[harmonic transition-state theory on r2SCAN+rVV10//rev-vdW-DF2] bond scission of adsorbed SiH2Br2 that gives SiH2Br* and Br* on tungsten (110) (remark: the same calculation in rev-vdW-DF2 missed its lab check on barriers; it probably has a faster way to split; further bonds break past the saddle): log10 of the forward rate constant in s⁻¹ (200 °C) = 10.7, log10 of the forward rate constant in s⁻¹ (300 °C) = 11.1, log10 of the forward rate constant in s⁻¹ (400 °C) = 11.4, log10 of the backward rate constant in s⁻¹ (300 °C, per site at unit coverages) = 1.6, log10 of the reaction probability per collision from the gas (300 °C) = 0.0
[r2SCAN meta-GGA] amorphous In-Ga-Zn oxide (In:Ga:Zn = 10:1:1), O atom (bonded to 3 In; 3.75 Å from the defect) at interstitial H (charge -1; as a hydroxyl; nearest metals Ga at 2.4 Å, In at 2.8 Å, In at 3.0 Å, In at 3.1 Å and In at 3.1 Å) (remark: such values missed their lab check; a learned potential made the glass; metals trap two of the electrons, and in HSE06 such forms are almost never as stable as charge +1; includes a lasting rearrangement of the glass): quadrupole coupling C_Q of ¹⁷O = 5.11 MHz, field-gradient asymmetry η = 0.43
[B2GP-PLYP-D3(BJ)//ωB97X-D3(BJ)] the gas-phase dissociation Si(SiMe3)Cl2 → SiCl2 + SiMe3 (remark: not checked against measurements): bond dissociation energy at 0 K = 1.85 eV
[PW6B95-D3(BJ)//ωB97X-D3(BJ)] reactant complex of the gas-phase ligand exchange Ta((CH3)3CN)(N(CH3)2)3 + AlH3 → TaH((CH3)3CN)(N(CH3)2)2 + AlH2(N(CH3)2), S = 0 (remark: not checked against measurements): enthalpy at 298 K relative to the separated reactants = -174.7 kJ/mol
[r2SCAN+rVV10 + transition-state theory with a kT/h prefactor] a regular Si-Si bond near the interface of SiO2 on Si0.5Ge0.5(001) strained to Si, 1.6 Å into the Si0.5Ge0.5 from interface 1, total charge 0, reaction: among the atoms of Si-Si + H2O, a step that breaks Si-Si and O-H and forms Si-O, Si-H and Si-O (remark: one path at one site in one model; a more direct path may be much lower; not checked against measurements): log10 of the zero-point-corrected forward rate per second (at 125 °C) = -15.6, log10 of the zero-point-corrected forward rate per second (at 400 °C) = -3.7, log10 of the zero-point-corrected reverse rate per second (at 125 °C) = -13.5, log10 of the zero-point-corrected reverse rate per second (at 400 °C) = -2.5
[RPBE//rev-vdW-DF2] elementary step CHCN* + * → CH* + CN* on Al-terminated RuAl(100): activation barrier from the adsorbed reactant = 2.21 eV
[RPBE//r2SCAN+rVV10] otherwise adsorbate-free Si(001) 2×1 surface with one C atom in the subsurface directly under the adsorption site, reaction SiH2Cl* → SiH2* + Cl* (decomposition of an adsorbed fragment; the group's Cl moves to a surface Si atom that is two bonds from its site, and its Si atom bonds to a surface Si atom that is two bonds from its site) at the two atoms of one dimer (Si-SiH2Cl and Si-Cl), 2.36 nm² simulation cell (remark: not checked against measurements; a state with two lone dangling bonds may have a lower, spin-polarized form; other bonds change too): reaction energy = 0.21 eV
[DD-RSH-CAM] sphalerite zinc selenide, gold at the zinc position (remark: a charge may not be stable; this method missed its lab check): highest stable charge = 1 e, lowest stable charge = -1 e